Calculated properties

HSE06 with spin–orbit coupling predicts that holes in LiSiBO4 in I-4 has a S at carrier concentration 1e+18 cm⁻³ and T = 300 K of 748 uV/K, a S at carrier concentration 1e+19 cm⁻³ and T = 300 K of 550 uV/K, a S at carrier concentration 1e+20 cm⁻³ and T = 300 K of 354 uV/K and a S at carrier concentration 1e+21 cm⁻³ and T = 300 K of 177 uV/K.
r2SCAN gives Sc3NiSi3 in C2/m a highest phonon frequency ω_max of 394 cm^-1, an average phonon wavenumber of 244 cm^-1, a Debye temperature ΘD based on the mean phonon frequency ⟨ω⟩ of 468 K, a largest gap in the phonon spectrum of 17 cm^-1, a zero-point energy of 45.3 meV per atom and a specific heat at constant volume at 298 K of 0.555 J g⁻¹ K⁻¹.
r2SCAN gives Ba3O2S in P-3m1 an εs of 44.
r2SCAN gives InGaTeO6 in P-31c a u_rms,∥c(In, 298 K) of 0.060 Å, a u_rms,⊥c(In, 298 K) of 0.063 Å, a u_rms,∥c(Ga, 298 K) of 0.076 Å, a u_rms,⊥c(Ga, 298 K) of 0.057 Å, a u_rms,∥c(Te, 298 K) of 0.058 Å and a u_rms,⊥c(Te, 298 K) of 0.050 Å.